{"compound": "RbTlCdSe2", "space_group": "C2/m", "system": "(010) facet, 4.4 Å film", "method": "HSE06 hybrid DFT", "remark": "doubtful: it includes the strain energy of another functional's geometry", "surface energy σ [J m-2]": 0.22}
{"compound": "RuRh2Pt", "space_group": "I-4m2", "system": "(100) facet, 5.7 Å film", "method": "DFT (PBEsol)", "surface energy σ [J m-2]": 2.84}
{"compound": "TaNbMoCr", "space_group": "F-43m", "system": "(110) facet, 4.4 Å film", "method": "r2SCAN meta-GGA", "surface energy σ [J m-2]": 2.81}
{"compound": "ZnTe (zinc telluride)", "space_group": "P6422", "system": "(11-20) facet, 5.0 Å film", "experiment": "ZnTe (F-43m): surface energy = 0.56 J/m² ((110) face, fracture energy, fracture experiments)", "method": "HSE06 hybrid DFT", "surface energy σ [J m-2]": 0.34}
{"compound": "Ta5Nb2Co6", "space_group": "R-3m", "system": "(10-11) facet, 8.4 Å film", "method": "DFT (PBEsol)", "surface energy σ [J m-2]": 3.24}
{"compound": "MgZn2F6", "space_group": "P-31m", "system": "(10-10) surface, 17.7 Å film", "method": "PBEsol+U", "remark": "doubtful: it includes the strain energy of another functional's geometry", "surface energy σ [J m-2]": 0.82}
{"compound": "Cd5Se2Te3", "space_group": "Imm2", "system": "(100) facet, 9.0 Å film", "method": "HSE06 hybrid DFT", "surface energy σ [J m-2]": 0.25}
{"compound": "PtNi8", "space_group": "I4/mmm", "system": "(101) facet, 12.8 Å film", "method": "SevenNet-l3i5 (machine-learned potential)", "surface energy σ [J m-2]": 2.29}
{"compound": "Zr6Ti12O", "space_group": "R-3m", "system": "(0001) facet, 9.6 Å film", "method": "r2SCAN meta-GGA", "surface energy σ [J m-2]": 2.08}
{"compound": "AgInSn3", "space_group": "C2/m", "system": "(001) facet, 11.6 Å film", "method": "HSE06 hybrid DFT", "remark": "doubtful: it includes the strain energy of another functional's geometry", "surface energy σ [J m-2]": 0.44}
{"compound": "MoGe2 (molybdenum digermanide)", "space_group": "P6222", "system": "(0001) facet, 11.2 Å film", "method": "r2SCAN meta-GGA", "surface energy σ [J m-2]": 1.43}
{"compound": "Ti2MoSb", "space_group": "P4/mmm", "system": "(110) facet, 7.2 Å film", "method": "PET-OMat-S (machine-learned potential)", "surface energy σ [J m-2]": 1.24}